When CH2CNH adsorbed on Si-terminated CoSi2(111) is calculated with optB88-vdW//rev-vdW-DF2 (remark: the same calculation in rev-vdW-DF2 missed its lab check), the E$_{ad}$ (negative = bound) is -2.11 eV and the ΔE$_f$ (vs. CH$_4$(g), NH$_3$(g), H$_2$(g)) is 2.12 eV. When wurtzite-type AlN with scandium substituted on 27.1% of the cation sites ((0001) film at -1% biaxial strain, one quasi-random Al35Sc13N48 cell, single domain) is calculated with DFT (PBEsol) (remark: not checked against measurements), the d$_{33}$,f along the film normal is 8.24 pm/V. We ran HSE06 ΔSCF on r2SCAN+rVV10 geometries on a surface Ga atom (bonded to 3 O, and to F of the adsorbate; 1.4 Å below the adsorbate-free surface's top heavy atom) beside intact adsorbed BF3 on amorphous InGaZnO$_4$ with 6.9 OH groups/nm² (coverage 0.86 per nm²) (remark: its lab check passed, but had no case like this; one small patch, and a learned potential made the glass; the surface is metastable, as it has a lower form; partly dissociated, with a bond stretched by over 18%; a bond of the surface opens) and found that its Ga 2p3/2 binding energy shift relative to the substrate peak is 1.09 eV. When an adatom of Se on free-standing monolayer 1T-SnSe2 is calculated with rev-vdW-DF2 (remark: not checked against measurements), the binding energy of the free neutral atom to the sheet (positive if bound) is 2.15 eV. We ran LAK on r2SCAN geometries on a Ga atom (bonded to 4 O; 2.90 Å from the defect) at interstitial H (charge -1; as a hydroxyl; nearest metals Ga at 2.4 Å, Ga at 2.7 Å, In at 2.7 Å, Ga at 2.9 Å and Ga at 3.6 Å) in amorphous In-Ga oxide (In:Ga = 1:5) (remark: such values missed their lab check; a learned potential made the glass; metals trap two of the electrons, and in HSE06 such forms are almost never as stable as charge +1; includes a lasting rearrangement of the glass) and found that its C_Q (e²qQ/h) of ⁷¹Ga is 15.7 MHz. We ran rev-vdW-DF2//r2SCAN+rVV10 on HCl adsorbed on hydroxylated MgO(111), with 13.1 bridging OH per nm² (coverage 1.09 per nm², intact) (remark: not checked against measurements; at best metastable, as a reacted form is lower in r2SCAN+rVV10) and found that its energy of adsorption, negative when adsorption is favorable is -0.13 eV. When the etch step (*Si)(*SiH)2SiH + HF(g) → (*SiH)2SiHF + *SiH (HF breaking the Si-Si back bond) on Si(110):H (1 H per top Si) (1.25 nm² cell) is calculated with r2SCAN+rVV10, the Si-F distance at the transition state (a bond that the reaction forms) is 1.99 Å, the Si-H distance at the transition state (a bond that the reaction forms) is 1.96 Å, the scissile F–H bond length in the transition structure is 1.03 angstrom, the TS bond distance of the Si–Si bond cleaved in the reaction is 2.93 angstrom and the TS imaginary frequency (lower bound) is 365 cm-1. We ran BEEF-vdW on rescaled rev-vdW-DF2 geometries on C diffusion into the Rh(100) surface (1.7 C atoms/nm², from its most stable site on the surface to that up to 2.15 Å deep) and found that its overall electronic energy barrier (w/o ZPVE) is 1.70 eV. When the gas-phase reaction Ir(C5Me5)(CO)2 → Ir(C5Me5)(CO) + CO is calculated with a collision-limit estimate on ωB97M-V//PBE0-D3(BJ) (remark: not checked against measurements; a ground state's spin is unsure), the upper bound on log10(k∞/s⁻¹) at 200 °C is -10.2, the upper bound on log10(k∞/s⁻¹) at 300 °C is -5.1 and the upper bound on log10(k∞/s⁻¹) at 400 °C is -1.5. When a C atom (in C10H9Ru; bonded to 2 C and Ru, and to Pt of the surface) of the adsorbed product of the step RuCp2 → C10H9Ru* + H* (RuCp2 dissociates at a C-H bond of a ring) on Pt(111) (clean surface) (coverage 0.94 per nm²) is calculated with PBEsol ΔSCF on r2SCAN+rVV10 geometries (remark: not checked against measurements; the program warned about the relaxation's electronic state; the product may have lower forms), the C 1s XPS chemical shift vs. C bonded to H, 2 C and Ru in RuCp2 vapor with the work function of the adsorbate-free surface added is 0.08 eV. When the reaction CHCC* → CH* + C2* on Si-terminated NiSi2(111) is calculated with RPBE//rev-vdW-DF2 (remark: not checked against measurements), the surface reaction energy ΔE, each adsorbate in its own cell is 1.02 eV. We ran TASK on r2SCAN+rVV10 geometries on (111)-oriented polar orthorhombic HfO$_2$ (space group Pca2_1) between short-circuited (0001)-oriented ruthenium electrodes (6 cation planes thick, hcp Ru strained to fit the film, abrupt single-domain model, polarization counted from cubic fluorite) (remark: not checked against measurements) and found that its out-of-plane electric field in the film (negative when opposite to the polarization) is 1.5 MV/cm. When C on O's site next to Mg on Si's site in α-quartz SiO2 [P3221] (charge -1, spin 1/2, about C1 symmetry, nucleus: Si with 4 O at 1.60 to 1.63 Å, 2.9 Å from the atom with the most spin) is calculated with DD-PBE0 on HSE06 geometries (remark: the isotropic part lacks core polarization), the ²⁹Si isotropic hyperfine coupling constant is -12.2 MHz and the ²⁹Si dipolar hyperfine coupling T (A∥ = a$_{iso}$ + 2T) is -2.22 MHz. When the gas-phase reaction Nb((CH3)3CN)(N(CH3)2)3 → Nb((CH3)3CN)(CH3NCH2)(N(CH3)2) + HN(CH3)2 is calculated with ωB97M(2)//PBE0-D3(BJ) (remark: the same calculation in ωB97M-V missed its lab check on main-group barriers; the saddle lies below the separated products), the ΔH‡ at 298 K for one step is 146.7 kJ/mol. We ran RPBE ΔSCF on r2SCAN+rVV10 geometries on a Ge atom (in GeH3; bonded to 3 H, and to 3 Ru of the surface) of reacted GeH4 (split into GeH3 (on Ru) and H (on Ru)) on Ru(0001) surface with a 1/4 ML p(2×2) oxygen adlayer in hcp hollow sites (coverage 0.99 per nm²) (remark: not checked against measurements; a 3p hole stands in for the 3d one; other products may be lower) and found that its Ge 3d5/2 binding energy shift relative to Ge bonded to 4 H in gas-phase GeH$_4$, with the work function of the adsorbate-free surface added is -2.51 eV. We ran CCSD(T)//ωB97X-D3(BJ) on the gas-phase ion-pair formation e⁻ + GaH(OMe)2 → Ga(OMe)2⁺ + H⁻ + e⁻ (remark: not checked against measurements) and found that its 0 K thermochemical limit for the reaction is 10.09 eV.